First-principles data

| formula | space group | system | theory | remark | result |
|---|---|---|---|---|---|
| rhombohedral LAO | - | vanadium-on-Al substitution, charge +2, atom: Al with 6 O at 1.87 to 1.98 Å, 3.8 Å from the defect | DFT (r2SCAN) | - | Bader charge of Al (ground state) 2.52 e; change in the Bader charge of Al (from the perfect crystal) 0.00 e |
| AlN (0001) face with adsorbed fluorine (F/top-layer Al atomic ratio = 0.75) | - | surface Al atom (bonded to F and 3 N; 1.7 Å below the adsorbate-free surface's top heavy atom) beside reacted SiH2Cl2 (split into ClH2Si (on Al and F) and Cl (on Al)), coverage 1.00 × 10¹⁴ cm⁻² | r2SCAN on r2SCAN+rVV10 geometries | the slab has an unscreened polarization field; other products may be lower | Bader charge of Al (ground state) 2.43 e; Bader charge of Al (with the core hole, counting its charge) 2.77 e |
| hexagonal TaN (tantalum nitride) | P-62m | Al_i diffusion | DFT (r2SCAN) | - | Bader charge of Al (at the transition state) 1.88 e; magnetic moment of Al (at the transition state) 0.01 μB; relaxation volume (at the transition state) 14.2 Å³; shortest Al-N distance (at the transition state) 1.94 Å; shortest Al-Ta distance (at the transition state) 2.26 Å |
| hydroxylated wurtzite ZnO(0001), with 5.6 bridging OH per nm² | - | Al atom (in AlCl2; bonded to 2 Cl, and to 2 O of the surface) of reacted AlCl3 (split into AlCl2 (on O and Zn) and Cl (on Zn)), coverage 0.92 per nm² | r2SCAN on r2SCAN+rVV10 geometries | the slab has an unscreened polarization field; other products may be lower | Bader charge of Al (ground state) 2.44 e; Bader charge of Al (with the core hole, counting its charge) 2.77 e; adsorbate's gain of Bader electrons with the core hole (which overstates the charge transfer) 0.32 |
| bare Al(111) | - | surface Al atom (bonded to 9 Al, and to C of the adsorbate; 0.1 Å above the adsorbate-free surface's top heavy atom; one of 2 alike) beside the adsorbed product of the step W(CO)5* → W(CO)4* + CO* (earlier: W(CO)6 dissociates at its bond to CO), coverage 0.91 per nm² | r2SCAN on r2SCAN+rVV10 geometries | the product may have lower forms | Bader charge of Al (ground state) 0.56 e; Bader charge of Al (with the core hole, counting its charge) -0.79 e; range of the initial-state Al 2p3/2 shifts over the like atoms (highest less lowest) 0.09 eV |
| (0001) face of beta-Si3N4 bearing 6.0 OH and 6.0 NH species per square nanometre | - | Al atom (bonded to 3 C, and to O of the surface) of intact adsorbed AlMe3, coverage 0.67 × 10¹⁴ cm⁻² | r2SCAN on r2SCAN+rVV10 geometries | the surface is metastable, as it has a lower form | Bader charge of Al (ground state) 2.32 e; Bader charge of Al (with the core hole, counting its charge) 2.43 e; adsorbate's gain of Bader electrons with the core hole (which overstates the charge transfer) 0.13 |
| cubic Cu (copper) | Fm-3m | cleavage through a sheet of Al on Cu sites in the (111) plane, 2.01 Al atoms/nm² (1 per 9 primitive in-plane cells), charge-neutral supercell, cleavage plane between atomic layers 2.06 Å apart, Al in the crystal prior to cleavage | DFT (r2SCAN) | - | Bader charge of Al 1.70 e; shortest Al-Cu distance 2.535 Å; expansion normal to the sheet 0.04 Å |
| RhSi | Pnma | Al migration by the interstitial mechanism, axes b < a < c | DFT (r2SCAN) | - | Bader charge of Al (at the transition state) 2.14 e; magnetic moment of Al (at the transition state) 0 μB; relaxation volume (at the transition state) 17.6 Å³; shortest Al-Rh distance (at the transition state) 2.33 Å; shortest Al-Si distance (at the transition state) 2.43 Å |
| α-aluminum oxide | - | Ir at an interstitial site (Ir_i), charge state +3 | DFT (r2SCAN) | metastable, as the same atoms form a lower defect | Bader charge of Al (one atom 3.7 Å from the defect's centre) 2.50 e |
| cubic NiSi2 (nickel disilicide) | Fm-3m | added Al atom, having replaced one Si by kick-out, that Si pushed off its site | DFT (r2SCAN) | - | Bader charge of Al 2.19 e; magnetic moment of Al 0 μB; relaxation volume 19.0 Å³; shortest Al-Ni distance 2.37 Å; shortest Al-Si distance 2.57 Å |
| amorphous HfO2 between Ti3AlC(001) electrodes | - | Al atom (bonded to 1 O at 1.90 Å and 7 Ti at 2.61 to 3.11 Å; 3.2 Å from the defect's centre; in the electrode's outer plane) at Al on Hf's site (2.9 Å into the amorphous HfO2 from the electrode's outer plane) in a stack | DFT (r2SCAN) | one small model of the interface; includes a wider rearrangement of the stack; the stack's own moments are left out | Bader charge of Al (ground state) -0.48 e |